formula & symmetry & system & functional & result \\
\hline
IrNi5 & P-62m, #189 & neutral V_Ir defect, calculated in a cell of 36 atoms & r2SCAN & density of states within about 0.4 eV of the Fermi level 1.180 states/eV per atom; spin polarisation near the Fermi level -69.54 %; net spin moment of the cell 28 μB; largest spin moment on one atom 0.909 μB \\
Mg3Zn8Sn & P3m1 & neutral Zn-on-Mg antisite (next to 3 Mg, 1 Sn and 12 Zn), 36-atom cell & r2SCAN & mean outward shift of the defect site's first shell of neighbours -0.019 Å; largest shift of a host atom 0.077 Å \\
Ir3Pt & R-3m, #166 & (11-20) surface plane, film thickness 8.2 Å & HSE03 & calculated band gap 0.00 eV \\
Co5InAl4 & P4/mmm & (101) surface, 5.6 Å film & r2SCAN & surface energy 2.16 J/m2 \\
CuNi2 & I4_1/amd, #141 & (001) surface plane, film thickness 10.5 Å & HISS & calculated band gap 0.00 eV \\
C3W4 & R-3m, #166 & (11-20) surface plane, film thickness 7.5 Å & r2SCAN & density of states within about 0.2 eV of the Fermi level 0.438 states/eV per atom \\
NiAs-type CuSn & - & - & r2SCAN-L & density of states within about 0.4 eV of the Fermi level 0.336 states/eV per atom \\
O3SrZn2 & Immm, #71 & Hg_Zn defect, substituted fraction x = 1/18 & PBEsol & substitution energy 3.02 eV \\
LiLuS2 & I41/amd & (101) surface, 9.5 Å film & N12 & electron affinity 2.90 eV \\
Al2NP & Pmc2_1, #26 & (110) surface plane, film thickness 12.0 Å & HSE06 & electron affinity 3.38 eV \\
PtSe3TeV & Pm, #6 & nanosheet, 1 monolayer & HSE03 & net moment 0.17 μB/atom \\
CdHg3Se4 & I-42m, #121 & - & PBEsol & shear modulus (Hill average) 14.54 GPa; Young's modulus (Hill average) 39.89 GPa; elastic constant C11 61.97 GPa; elastic constant C12 46.47 GPa; elastic constant C13 46.51 GPa; elastic constant C33 62.04 GPa \\